DFT results

Formula  Space group  Case  Functional  Volume per atom [Å3/atom]
ZrTe<sub>5</sub>  #63  -  r²SCAN+D4  34.4
Sc<sub>2</sub>HfAu<sub>3</sub>  #11  no spin  r2SCAN meta-GGA  19.8
Sc<sub>5</sub>MgOs<sub>4</sub>  #166  -  r2SCAN meta-GGA  17.2
ScTi<sub>2</sub>N<sub>3</sub>  #139  -  r2SCAN meta-GGA  10.1
AgCd<sub>2</sub>AlSe<sub>4</sub>  #121  -  r²SCAN+rVV10  26.3
Tl<sub>3</sub>FeS<sub>4</sub>  #5  -  r2SCAN meta-GGA  25.4
Y<sub>4</sub>As<sub>3</sub>Se  #221  -  r2SCAN meta-GGA  24.4
ordered Ta<sub>0.5</sub>Nb<sub>0.5</sub>Te<sub>3</sub>  #38  -  r²SCAN+rVV10  26.9